Computed values

* YScPt₂Sb₂ (P4̄m2): PBEsol0 (remark: doubtful: it includes the strain energy of another functional's geometry) mixing enthalpy with respect to F4̄3m YPtSb and F4̄3m ScPtSb 12.18 meV atom⁻¹